revPBE gives a neutral Li vacancy defect (Vac_Li) in a sheet of lithium hydroxide (24-atom cell, from the pure elements) (remark: doubtful: it includes the strain energy of another functional's geometry) a formation energy of 4.79 eV.
MACE-MPA-0 (machine-learned potential) predicts that a neutral Al vacancy in AlF3 (Pm-3m) (32-atom cell, Al-rich) has a formation energy of 17.29 eV.
PBE+D3(BJ) predicts that a neutral Cl vacancy defect (Vac_Cl) in ZrPCl (P3m1) (under +0.8% of biaxial strain in the (0001) plane, 27-atom cell, from the pure elements) has a formation energy of 3.98 eV.
r2SCAN predicts that a neutral C vacancy defect (Vac_C) (next to 3 Si and 1 Ta) in TaSiC2 (R3m) (28-atom cell, from the pure elements) has a formation energy of 1.83 eV.
PBE gives a neutral B vacancy defect (Vac_B) (site 2 of 4) in AlB4P5 (Cm) (30-atom cell, from the pure elements) a formation energy of 2.85 eV.
PW91 predicts that neutral W on the Ta site (W_Ta) (site 2 of 2) in Ta2WC3 (P21/m) (24-atom cell, from the pure elements) (remark: doubtful: it includes the strain energy of another functional's geometry) has a formation energy of 1.63 eV.
PBEsol predicts that a neutral Sb vacancy in In4Sb3As (P-43m) (32-atom cell, from the pure elements) (remark: doubtful) has a formation energy of 2.14 eV.
MACE-MPA-0 (machine-learned potential) predicts that a neutral Ga vacancy defect (Vac_Ga) (site 3 of 3) in ordered In0.5Ga0.5P (Pm) (24-atom cell, from the pure elements) has a formation energy of 2.89 eV.
PBEsol gives a neutral Al vacancy (site 2 of 2) in TaTiAl6 (P-6m2) (24-atom cell, from the pure elements) a formation energy of 1.22 eV.
PBE predicts that a neutral Ti vacancy defect (Vac_Ti) (site 3 of 3) in NbTi3Si4 (Pmmm) (under -1.2% of biaxial strain in the (001) plane (on the ordered crystal's own axes), 32-atom cell, from the pure elements) (remark: doubtful: it includes the strain energy of another functional's geometry) has a formation energy of 1.38 eV.
PBE+D3 predicts that a neutral Cs-on-K antisite in CsKH2F4 (I422) (under -1.5% of biaxial strain in the (001) plane, 32-atom cell, from the pure elements) (remark: doubtful: it includes the strain energy of another functional's geometry) has a formation energy of -0.06 eV.
PBEsol gives a neutral Mn vacancy defect (Vac_Mn) in CdMnS2 (R3m) (28-atom cell, from the pure elements) a formation energy of 1.42 eV.
PBE predicts that a neutral Ge vacancy defect (Vac_Ge) (site 5 of 6) in Ge6S2SeTe3 (P1) (24-atom cell, from the pure elements) (remark: doubtful: it includes the strain energy of another functional's geometry) has a formation energy of 0.45 eV.
PBE predicts that a neutral Si vacancy defect (Vac_Si) in ordered Ge0.875Si0.125 (R3) (32-atom cell, Ge-rich) (remark: doubtful: it includes the strain energy of another functional's geometry) has a formation energy of 1.62 eV.
r2SCAN+D3(BJ)-ATM predicts that a neutral S vacancy defect (Vac_S) (site 3 of 3) in ordered MoS1.5Se0.5 (P3m1) (24-atom cell, from the pure elements) has a formation energy of 3.47 eV.
PBEsol predicts that a neutral Co vacancy defect (Vac_Co) (site 1 of 2) in TiMoCo6 (P-6m2) (24-atom cell, from the pure elements) has a formation energy of 2.23 eV.